Task: estimate the r2SCAN+D4 result for the (001) YHf surface (space group P4/nmm).
Answer: specific surface energy 1.12 J/m^2